| formula | case | theory | remark | result |
|---|---|---|---|---|
| amorphous organosilica (SiCOH) with a quarter of its siloxane linkages replaced by Si-CH2-Si (represented by Si32C16O48H32) | one HF molecule, migration saddle point at a single cell's bottleneck, within a ring of 9 Si, 3 C and 6 O, nearest atom of the unperturbed glass 1.52 Å from the center, F–H the shortest contact at 2.17 Å | r2SCAN+rVV10 | the glass is a bond-switching model | harmonic wavenumber of the guest with the glass held still (highest mode) 3910 cm-1; harmonic wavenumber of the guest with the glass held still (2nd highest mode) 500 cm-1; harmonic wavenumber of the guest with the glass held still (3rd highest mode) 180 cm-1; harmonic wavenumber of the guest with the glass held still (4th highest mode) 110 cm-1; harmonic wavenumber of the guest with the glass held still (5th highest mode) 70 cm-1 |
| Si28B24N54C8H10 model of amorphous SiBCN with 8 at.% hydrogen | one He atom, at rest in the lowest-energy site of one cell, centered 3.25 Å from the nearest atom of the pristine glass, shortest contact He–N 3.25 Å | r2SCAN+rVV10 | the glass is a bond-switching model | harmonic wavenumber of the guest with the glass held still (highest mode) 110 cm-1; harmonic wavenumber of the guest with the glass held still (2nd highest mode) 80 cm-1 |
| organosilicate glass (SiCOH) with one methyl group to three Si (modelled as Si30C10O55H30) | one HF molecule, at one cell's lowest site, centred 2.62 Å from the nearest atom of the undisturbed glass, closest contact H to O 1.67 Å, at rest | r2SCAN+rVV10 | the glass is a bond-switching model | harmonic wavenumber of the guest with the glass held still (highest mode) 3510 cm-1; harmonic wavenumber of the guest with the glass held still (2nd highest mode) 760 cm-1; harmonic wavenumber of the guest with the glass held still (3rd highest mode) 660 cm-1; harmonic wavenumber of the guest with the glass held still (4th highest mode) 190 cm-1; harmonic wavenumber of the guest with the glass held still (5th highest mode) 70 cm-1; harmonic wavenumber of the guest with the glass held still (6th highest mode) 50 cm-1 |
| SiO2 (amorphous) | one NO molecule, at rest in the lowest-energy site of one cell, centered 3.14 Å from the nearest atom of the pristine glass, shortest contact N–O 2.99 Å | r2SCAN+rVV10 | a learned potential made the glass; the search can miss sites where the gas takes an electron or reacts | harmonic wavenumber of the guest with the glass held still (highest mode) 1980 cm-1; harmonic wavenumber of the guest with the glass held still (2nd highest mode) 110 cm-1; harmonic wavenumber of the guest with the glass held still (3rd highest mode) 90 cm-1; harmonic wavenumber of the guest with the glass held still (4th highest mode) 60 cm-1; harmonic wavenumber of the guest with the glass held still (5th highest mode) 50 cm-1; harmonic wavenumber of the guest with the glass held still (6th highest mode) 30 cm-1 |